Computed values

pristine Mo(110), reaction [C4H9O3P]H* + Hf(NMe2)4 → [C4H9O3P]Hf(NMe2)3* + HNMe2 (Hf(NMe2)4 = tetrakis(dimethylamido)hafnium) at a full inhibitor layer of butylphosphonic acid (bound by BuPO3H2 → PC4H10O3* + ½ H2; 5.9 per nm²), less one molecule per cell,, 1.54 nm² of surface per supercell by r2SCAN+rVV10 (remark: not checked against measurements; a structure isn't fully relaxed; from a constrained structure, not a true saddle; the reference layer relaxed to a lower form) => transition-state energy relative to the separated reactants 3.63 eV, E_a from the adsorbed state 4.27 eV
gas-phase dissociative ionization e⁻ + GaMe(OEt) → Ga(OEt) + CH3⁺ + 2 e⁻ by ωB97M-V//ωB97X-D3(BJ) (remark: not checked against measurements) => thermodynamic threshold energy at 0 K 10.59 eV
amorphous In-Ga-Zn oxide (In:Ga:Zn = 2:1:1), In atom (bonded to 4 O; 3.34 Å from the defect) at an O vacancy holding one H (charge +1; as H on metal; the missing O was bonded to 3 In and 1 Zn; nearest metals In at 1.9 Å, In at 2.5 Å, Zn at 2.6 Å, In at 2.7 Å and In at 3.3 Å) by LAK on r2SCAN geometries (remark: such values missed their lab check, which had only other elements; a learned potential made the glass; includes a lasting rearrangement of the glass; the sign means little, as η is near 1) => nuclear quadrupole interaction constant C_Q(¹¹⁵In) -227 MHz
tin at the coincidence-lattice interface of copper (111) with the oxygen-terminated (0001) face of α-phase Al2O3, one solute per 0.72 nm² of interface, lattice-matched at 13:4 surface cells with a 13.9° twist, mismatch strain of -4.2% and -4.2% taken up by Al2O3 by GGA-PBEsol (remark: the same calculation in r2SCAN missed its lab check; an idealized interface, with no sites tried inside the Al2O3; a lower, rearranged form isn't counted; the conductor would break within itself first; the fracture surfaces are metastable; the bare oxygen-rich face may have a lower form) => Rice-Wang strengthening energy per solute atom (positive = strengthening, negative = embrittling), solute remaining on the Cu surface -0.37 eV
reaction TiCl4(g) + 7/3 Al(CH3)3(g) + 7/2 H2(g) → TiAl(s) + 4/3 AlCl3(g) + 7 CH4(g) by CCSD(T) with measured sublimation enthalpies and rev-vdW-DF2's formation energy of the solid => enthalpy change of the reaction at 298 K -4.89 eV
orthorhombic dinickel silicide (Pnma, No. 62), off-center H_Ni, Wyckoff 4c site of Ni, shortest interatomic distance 2.29 Å (to Si) by PBEsol + defect scattering theory (remark: not checked against measurements) => direction-averaged residual resistivity per atomic percent in the dilute limit 11.6 μΩ cm per at.%
a shorted capacitor of wurtzite AlN (0001) between LaO-ended LaNiO3(001) electrodes, 8 cation planes thick, cubic perovskite LaNiO3 strained to fit the film, abrupt single-domain model by r2SCAN+rVV10 (remark: this method missed its lab check; an electrode reconstructed; a band edge is near the Fermi level in r2SCAN+rVV10, so carriers may spill into the film; includes any change in the interface's bonding) => change in electron Schottky barrier height on polarization reversal (P away from minus toward the electrode) 4.41 eV, thick-film-scaled ΔΦ_B for electrons (P away from electrode − P toward electrode) 5.48 eV, λ_eff 0.179 angstrom
a-In-Ga-O (cation ratio In:Ga = 3:1), O atom (bonded to 2 In and 1 Ga; to 3 In and 1 Ga without the defect; 2.74 Å from the defect) at an O vacancy holding one H (charge +1; as H on metal; the missing O was bonded to 3 In and 1 Ga; nearest metals Ga at 1.7 Å, In at 2.2 Å, In at 2.5 Å, Ga at 3.3 Å and In at 3.4 Å) by HSE06 on r2SCAN geometries (remark: such values missed their lab check; a learned potential made the glass) => ¹⁷O quadrupole coupling C_Q (eQV_zz/h) 4.57 MHz
dissociation of gaseous P(SH)2⁻ into P(SH) and SH⁻ by ωB97M-V//ωB97X-D3(BJ) (remark: not checked against measurements; a ground state's spin is unsure) => ΔE of dissociation at 0 K 2.25 eV
isolated neutral He–Sb atom pair, lowest-energy spin-unrestricted solution found by scalar-relativistic r2SCAN => expectation value of the S² operator with the atoms 0.8 Å apart 0.76, expectation value of the S² operator with the atoms 0.9 Å apart 0.76, expectation value of the S² operator with the atoms 1 Å apart 0.76, expectation value of the S² operator with the atoms 1.1 Å apart 0.76, expectation value of the S² operator with the atoms 1.2 Å apart 0.76, expectation value of the S² operator with the atoms 1.3 Å apart 0.76
gaseous ScCp, name: (cyclopentadienyl)scandium by PBE0-D3(BJ)//ωB97X-D3(BJ) (remark: not checked against measurements) => first vertical ionization energy 5.51 eV, adiabatic IP 5.45 eV, EA_v 0.50 eV, adiabatic electron affinity (AEA) 0.54 eV, vertical electron detachment energy of the anion 0.57 eV
clean TiO2 anatase (101), ordered monolayer of the sulfonic acid C6H6O3S (R-SO3H → RSO3* + H*, R = phenyl, H* on a surface anion), grafting density 3.45 molecules/nm², 2 per simulation cell by rev-vdW-DF2 (remark: this kind of calculation missed its lab check; such changes were mostly too negative) => ΔΦ (vacuum level shift, no band bending) -1.16 eV
reaction of CH3C(O)OOH with SiH(OH)(SiH3)(OSiH3) in water to give CH3COOH and Si(OH)2(SiH3)(OSiH3), pure water as a continuum only, non-dissociated solutes at 1 mol/L by LC-ωPBE-D3(BJ)/SMD//B3LYP-D4 (remark: checked against only a few measurements) => reaction free energy at 25 °C -453.7 kJ/mol
Si-doped monoclinic Hf0.5Zr0.5O2 (P21/c) with 6.25% of cation sites substituted, coherent with the (111) plane of the polar phase at -2% biaxial strain, in its own most stable orientation, one SQS supercell (Hf15Zr15Si2O64) by r2SCAN+rVV10 (remark: the monoclinic phase is strongly distorted) => Q_Bader(Si), mean 3.31 e, Q_Bader(Hf), mean 2.73 e, Q_Bader(Zr), mean 2.69 e, Q_Bader(O), mean -1.37 e
AlMe3 adsorbed on α-quartz SiO2(0001) with 9.7 geminal silanols per nm², molecular adsorption, coverage 0.70 nm⁻² by rev-vdW-DF2//r2SCAN+rVV10 (remark: the same calculation in r2SCAN+rVV10 missed its lab check) => E(adsorbate/surface) − E(surface) − ½E(Al2Me6) -0.39 eV
a-Ga-Zn-O (cation ratio Ga:Zn = 5:1), O atom (bonded to 2 Ga and 1 Zn; 2.14 Å from the defect) at interstitial H (charge -1; as a hydroxyl; nearest metals Ga at 2.5 Å, Ga at 2.6 Å, Ga at 2.6 Å, Ga at 2.7 Å and Ga at 2.8 Å) by r²SCAN (remark: such values missed their lab check; a learned potential made the glass; metals trap two of the electrons, and in HSE06 such forms are almost never as stable as charge +1) => ¹⁷O quadrupole coupling C_Q (eQV_zz/h) 3.84 MHz, electric field gradient asymmetry parameter 0.24
H-covered diamond(111), reaction H* → H(g) (desorption of a radical) at a surface C atom, slab model with a 0.88 nm² lateral cell by RPBE//r2SCAN+rVV10 (remark: not checked against measurements) => energy of desorption 4.22 eV
orthorhombic disilicon dinitride oxide (Cmc21, No. 36), hydrogen-nitrogen pair (H_i–N_O), charge +1, spin 1/2, about Cs symmetry, nucleus: N with 3 Si at 1.70 to 1.74 Å, 2.74 Å from the atom with the most spin, mean of 2 alike by HSE => isotropic part of the nitrogen-14 hyperfine tensor 1.66 MHz, axial part b of the ¹⁴N hyperfine interaction (A∥ = a_iso + 2b) 2.83 MHz, C_Q(¹⁴N) -1.78 MHz, asymmetry parameter η 0.07, N↑ − N↓ in the atom's Voronoi cell 0.048 electrons, s-projected spin magnetization within the atom's PAW sphere 0.001 electrons
amorphous Ga-Zn oxide (Ga:Zn = 1:5), Zn atom (bonded to 4 O; 3.88 Å from the defect) (the lower in shift of 2 such) at an O vacancy holding one H (charge -1; as H on metal; the missing O was bonded to 4 Zn; nearest metals Zn at 1.8 Å, Zn at 1.8 Å, Zn at 2.2 Å, Zn at 2.7 Å and Zn at 3.3 Å) by r²SCAN (remark: not checked against measurements; a learned potential made the glass; metals trap two of the electrons, and in HSE06 such forms are almost never as stable as charge +1; without the cell's charged background, about 0.2 eV higher per unit of positive charge; with the core hole its sign may differ) => initial-state Zn 1s binding energy relative to the average for zinc in the defect-free film -0.14 eV, initial-state zinc 1s core-electron binding energy minus that of the same atom without the defect -0.03 eV
pristine Ru(0001), reaction RuO4 → RuO4* (between the inhibitors) at a full inhibitor layer of butanal (bound by butanal → C4H7O* + ½ H2; 3.8 per nm²), 1.57 nm² of surface per supercell by rev-vdW-DF2//r2SCAN+rVV10 (remark: not checked against measurements; the inhibitors move aside, over an unknown barrier; the top may be a constrained point on the way into the layer) => transition-state energy relative to the separated reactants -0.26 eV
amorphous InGaZnO4 with a low mass density of 4.75 g cm⁻³, O atom (neighbours Zn at 1.90 Å (which has 4 O), Zn at 1.91 Å (3 O), In at 2.03 Å (6 O); 2.78 Å from the defect) at interstitial H (charge -1; as H on metal; nearest metals Zn at 1.7 Å, In at 1.9 Å, In at 3.4 Å, Zn at 3.5 Å and Ga at 3.5 Å) by r2SCAN ΔSCF (remark: not checked against measurements; a learned potential made the glass; usually not the lowest form at this charge; includes a lasting rearrangement of the glass; without the cell's charged background, about 0.2 eV higher per unit of positive charge) => O 1s core-level binding energy shift relative to the O average in the defect-free film -1.26 eV
HfO2 in the polar orthorhombic Pca2_1 phase, (101) layer biaxially strained by +3% by r2SCAN+rVV10 (remark: not checked against measurements) => mean static dielectric constant at fixed strain 25.3, film k value (static, out-of-plane, fixed strain) 21.9, mean optical dielectric constant 4.72, ε_aa(0) at fixed strain, a being the long axis 19.9, static relative permittivity ε_r along the b axis at constant strain 28.9, ε_c at fixed strain (static, polar axis) 27.2
regular Si-O bond near the interface of SiO2 on GaN(1-100), 1.3 Å into the amorphous SiO2 from interface 1, total charge 0, reaction: Si-O + H2 → Si-H + H-O by HSE (remark: one path at one site in one model; not checked against measurements) => E_IS − E(site⁰) − E(H2, gas) 0.26 eV, saddle-point energy relative to the neutral site and H2 at infinite separation 3.12 eV, final-state energy relative to the isolated neutral site and gas-phase H2 1.71 eV
PdAl (P213), interstitial Al by RPBE + transition-state theory with r2SCAN vibrations (remark: the same calculation in r2SCAN missed its lab check on diffusion in compounds; its lowest form is Al on Pd's site plus Pd interstitial; the barrier is too low for transition-state theory) => lg D of the migrating defect, D in cm² s⁻¹, 300 °C -4.3
gas-phase reaction MoOCl4 + cyclo[OSiH2OSiH2OSiH2OSiH2] → MoO(OSiH2OSiH2OSiH2OSiH2Cl)Cl3, second reactant: a molecular model of a siloxane ring of four Si; surface modeled: silica by PBE0-D3(BJ)//ωB97X-D3(BJ) (remark: not checked against measurements) => Δ‡H at 298 K (singlet PES, referenced to separated reactants) 55.8 kJ/mol
2H-molybdenum disulfide, hafnium substituting for molybdenum, each chemical potential set to the energy per atom of the pure element by rev-vdW-DF2 with HSE06 band edges (remark: not checked against measurements) => formation energy for E_F in the middle of the band gap -1.00 eV, stable charge state q at midgap E_F -2 e
Re lattice-matched in-plane to an Pd(111) substrate by rev-vdW-DF2 (remark: the same calculation in r2SCAN+rVV10 missed its lab check on wetting) => energy change per atom on transferring metal from its unstrained bulk to monolayer 1 (negative when it wets) 0.77 eV, layer-resolved formation energy per atom, ML 2, relative to unstrained bulk metal -0.36 eV, layer-resolved formation energy per atom, ML 3, relative to unstrained bulk metal 0.09 eV, Δγ for the first monolayer, bulk-metal reference 1.85 J m⁻², binding energy per atom of the first monolayer relative to free atoms (positive = bound) 7.32 eV, energy change per atom on swapping the first monolayer with the substrate's outermost layer -0.80 eV
reaction Rh(cod)(Cp)* → Rh(cyclo[CCHCHCHCH])(cod)* + H* on Rh(111) precovered with 5.7 NH per nm², 1.57 nm² cell, cod: 1,5-cyclooctadiene by rev-vdW-DF2 (remark: this method missed its lab check on clean surfaces' barriers; any barrier to entering the layer is left out) => transition-state energy referenced to the vapor-phase reactant -0.17 eV
gaseous NbCl5(NH3), name: amminepentachloroniobium by binary-encounter-Bethe (BEB) theory on Hartree-Fock orbitals with an ωB97M-V threshold (remark: not checked against measurements; Hartree-Fock's electronic state may differ from DFT's) => total ionization cross section at an incident electron energy of 100 eV 20.8 Å², total ionization cross section at an incident electron energy of 200 eV 16.4 Å², total ionization cross section at an incident electron energy of 500 eV 9.52 Å², total ionization cross section at an incident electron energy of 1000 eV 5.75 Å²
electron-induced heterolytic cleavage of gas-phase Al(CF3) into the Al cation and the CF3 anion by PBE0-D3(BJ)//ωB97X-D3(BJ) (remark: not checked against measurements) => thermodynamic threshold energy at 0 K 7.44 eV
gaseous GeCl2(PMe3), name: dichloro(trimethylphosphine)germanium by r2SCAN-D4//ωB97X-D3(BJ) (remark: not checked against measurements) => first vertical ionization energy 8.12 eV, adiabatic IP 7.59 eV, adiabatic electron affinity (AEA) 0.64 eV, vertical electron detachment energy of the anion 2.24 eV
zinc-blende GeSi, calcium substituting for silicon, ordered configuration, neutral defect, Ca displaced from the lattice site on relaxation by r²SCAN (remark: rough, as its electronic state depends on the k-points; rough, as an atom is too loosely held to be harmonic; sensitive to a small gap between the defect's levels) => minimum principal value of the onsite force-constant tensor Φ_ii of the calcium atom 3.4 eV/Å², Ca self-force constant in the principal direction of intermediate stiffness 5.1 eV/Å², Ca self-force constant along the stiffest principal axis 9.8 eV/Å²